Within HSE, Sn on Si's site next to interstitial F in diamond cubic Si (Fd-3m) (charge 0, spin 1/2, about Cs symmetry, nucleus: Si with 4 Si at 2.36 Å, 4.45 Å from the atom with the most spin, mean of 3 alike) (remark: this charge is never the stable one; probably depends on the cell's size) is found to have a net spin within the atom's Voronoi cell of 0.005 electrons and a local s-channel spin population (PAW-sphere projection) of 0.003 electrons.